Calculated properties

Crystal & Symmetry & Case & Functional & Remark & Formation enthalpy [eV] \\
\hline
tetragonal intermetallic SrPtAl6 & P4/mmm & neutral Pt-site vacancy, 32-atom supercell, referenced to the pure elements & DFT (PBEsol) & - & 4.00 \\
monoclinic La6NSe3S2 & C2/m & neutral La-site vacancy (site 2 of 2), 36-atom supercell, referenced to the pure elements & DFT-LDA & doubtful: it includes the strain energy of another functional's geometry & 3.02 \\
Co3Ga2Al & P4/mmm & neutral N interstitial, 24-atom cell, from the pure elements & r2SCAN meta-GGA & doubtful: it includes the strain energy of another functional's geometry & 1.56 \\
Ta13Mo3 & Amm2 & neutral He interstitial, 32-atom cell, Ta-rich & DFT (PBEsol) & - & 3.44 \\
orthorhombic intermetallic Y5Rh2Sn & Fmmm & neutral Sn-site vacancy, 32-atom supercell, referenced to the pure elements & HSE06 hybrid DFT & doubtful: it includes the strain energy of another functional's geometry & 2.62 \\
orthorhombic intermetallic Ca5Ir2Bi & Fmmm & neutral Ir antisite on the Ca site (14-fold site), 32-atom supercell, referenced to the pure elements & N12 & doubtful: it includes the strain energy of another functional's geometry & 1.37 \\
TiIr2In & P4/mmm & neutral Ti vacancy, 32-atom cell, from the pure elements & r2SCAN+D3(BJ) & - & 3.82 \\
rhombohedral Ag4GeSb3Te8 & R-3m & neutral Ag-site vacancy (site 1 of 2), 32-atom supercell, referenced to the pure elements & DFT-LDA & - & 0.10 \\
CsCuC2 & P42/mmc & neutral C vacancy, 32-atom cell, from the pure elements & SevenNet-l3i5 (machine-learned potential) & - & 2.61 \\
tetragonal intermetallic NiCuZnAl & P4mm & neutral Cu-site vacancy, 32-atom supercell, referenced to the pure elements & PET-OMAD-S (machine-learned potential) & - & 0.57 \\
cubic bismuth sulfide (Bi5S8) & F-43m & neutral Bi self-interstitial, 26-atom host supercell, Bi-rich regime & r2SCAN meta-GGA & - & -1.80 \\
monoclinic strontium gold germanide (SrAu3Ge) & C2/m & neutral Ge-site vacancy, 30-atom supercell, referenced to the pure elements & HSE06 hybrid DFT & doubtful: it includes the strain energy of another functional's geometry & 1.43 \\
orthorhombic vanadium gold sulfide (V2AuS4) & Imm2 & neutral Au antisite on the S site (3-fold site), 35-atom supercell, referenced to the pure elements & MACE-MPA-0 (machine-learned potential) & - & 2.18 \\
monoclinic calcium tin oxide (CaSnO3) & P2_1/c & neutral O-site vacancy (next to 2 Ca and 2 Sn), 40-atom supercell, referenced to the pure elements & DFT-LDA & doubtful: it includes the strain energy of another functional's geometry & 4.75 \\
trigonal hafnium zirconium titanium nitride (Hf4ZrTiN6) & P3 & neutral Ti antisite on the Hf site (site 1 of 2), 36-atom supercell, referenced to the pure elements & PET-OMAD-S (machine-learned potential) & - & 0.23 \\
monoclinic In4Al3AsSb6 & Cm & neutral In-site vacancy (site 3 of 4), 42-atom supercell, referenced to the pure elements & DFT-LDA & doubtful: it includes the strain energy of another functional's geometry & 2.41 \\
hexagonal zirconium chromium phosphide (ZrCr6P4) & P-6m2 & neutral Zr antisite on the Cr site (11-fold site), 33-atom supercell, referenced to the pure elements & r2SCAN meta-GGA & doubtful: the cells may be in different spin or electronic states, so their differences needn't come from the stated change & -2.37 \\
tetragonal lanthanum nickel gold antimonide (La2Ni4AuSb3) & P-4m2 & neutral Ni-site vacancy (site 1 of 3), 30-atom supercell, referenced to the pure elements & r2SCAN+rVV10 & doubtful: it includes the strain energy of another functional's geometry & 0.23 \\
Ta2CrC3 & P-3m1 & neutral Cr-on-Ta antisite (site 1 of 3), 48-atom cell, from the pure elements & r2SCAN+rVV10 & doubtful: it includes the strain energy of another functional's geometry & 1.82 \\
monoclinic Ga4AlP3Sb2 & Cm & neutral P-site vacancy (next to 1 Al and 3 Ga), 30-atom supercell, referenced to the pure elements & DFT-LDA & doubtful: it includes the strain energy of another functional's geometry & 3.38 \\
rhombohedral intermetallic LaRhPd2Al4 & R-3m & neutral Al antisite on the Rh site, 32-atom supercell, referenced to the pure elements & PET-OMat-S (machine-learned potential) & - & 2.16 \\
cubic zinc tantalum nitride (ZnTa2N4) & Fd-3m & neutral Zn-site vacancy, 28-atom supercell, referenced to the pure elements & mBEEF & doubtful: it includes the strain energy of another functional's geometry & 4.59 \\
Cu5S4 & I-42m & neutral Cu vacancy (site 2 of 3), 36-atom cell, Cu-rich & PET-OMAD-S (machine-learned potential) & - & 1.30 \\
monoclinic cobalt hafnium silicide (Co2Hf3Si4) & C2/m & neutral Hf-site vacancy (13-fold site), 27-atom supercell, referenced to the pure elements & r2SCAN meta-GGA & - & 3.20 \\